{"formula": "BCl3 adsorbed on bare Re(0001)", "case": "coverage 0.95 per nm², intact", "xc": "vdW-DF2", "remark": "at best metastable, as a reacted form is lower in r2SCAN+rVV10", "shortest bond from adsorbate Cl to surface Re [Å]": 2.69}